Within rev-vdW-DF2, the reaction Mo(N(CH3)2)3* → Mo(N(CH3)2)2* + N(CH3)2* on Mo(321) (remark: this method puts whole depositions too far uphill) is found to have a ΔE$_r$ (each adsorbed species calculated separately) of -1.23 eV.
The reaction Ru(dmbd)(CO)3 → Ru(CO)3* + dmbd* (Ru(dmbd)(CO)3 = tricarbonyl(2,3-dimethylbutadiene)ruthenium) on bare TiN(100) (1.16 nm² cell) was studied in RPBE//r2SCAN+rVV10 (remark: not checked against measurements), where its reaction energy from the separated reactants to the adsorbed products equals 0.15 eV.
Within r2SCAN+rVV10, the reaction Si-O + NH3 → Si-NH2 + H-O of one molecule with one Si-O bond in fluorosilicate glass (SiOF) with 7% F (modelled as Si36F8O68) (at one 1.62 Å bond picked as typical, with the attacked Si bonded to 4 O, and the leaving O to 2 Si at an angle of 150° to the bond) (remark: this method missed its lab check on reaction energies; the glass is a bond-switching model) is found to have an overall reaction energy from the free gas molecule and guest-free glass to the product (negative if downhill) of 0.73 eV.
Within optB88-vdW//r2SCAN+rVV10, the reaction C3H9OSi* + H* → C3H10OSi at a full inhibitor layer of (dimethylamino)trimethylsilane (bound by SiMe3(NMe2) + H* → SiC3H9* + C2H7N; 2.5 per nm²) on (101) face of α-cristobalite (SiO$_2$) bearing 4.9 single silanol groups per square nanometer (1.63 nm² periodic slab model) (remark: r2SCAN+rVV10 missed its lab check on layers' densities and losses) is found to have a ΔE$_{rxn}$ (separated products) of 5.20 eV.